1. rhombohedral SrSiF6 (R-3m): r2SCAN meta-GGA atomic volume 11.6 Å^3/atom
2. rhombohedral Y2Os3Be intermetallic (R-3m): r2SCAN meta-GGA atomic volume 17.0 Å^3/atom